| Compound | Space group | Functional | Result |
|---|---|---|---|
| Sr4Au | No. 221 | r2SCAN | permittivity at 633 nm (ε1) -9.7; permittivity at 633 nm (ε2) 4.9 |
| C14H14N2O2S | No. 2 | r²SCAN+rVV10 shifted to the HSE06 gap | refractive index at long wavelengths 1.86; electronic permittivity 3.45; refractive index at 589 nm 1.95; birefringence at long wavelengths 0.470; birefringence at 589 nm 0.607; Abbe number 11 |
| ScAl2Ge | No. 139 | r2SCAN | formation energy -0.44 eV/atom |
| C19H12CoN4O4 | No. 9 | r²SCAN+rVV10 | other spins edge below the valence band top 0.09 eV; other spins edge above the conduction band bottom 0.10 eV |
| ordered Hf1.5Ti1.5Al | No. 47 | r2SCAN | elastic constant (C44) 88.5 GPa; elastic constant (C55) 99.9 GPa; elastic constant (C66) 77.8 GPa |
| CsK2Au3As2 | R-3m | r²SCAN+rVV10 | electron mass (in the ab plane) 0.18 m_e; electron mass (along c) 0.50 m_e |
| K2HgCl2F2 | Pbam | r²SCAN shifted to the HSE06 gap | onset of direct absorption at 1 per μm 4.77 eV; calculated onset above band gap 0.86 eV; onset of direct absorption at 10 per μm 5.26 eV; direct absorption at 589 nm 0.00 per μm; efficiency of an ideal solar cell 0.5 μm thick by direct absorption 0.0 % |
| ErFe2B2 | No. 139 | r2SCAN | resistivity times mean free path along worst axis 16.7 ×10⁻¹⁶ Ω m²; spin polarisation of current 62 % |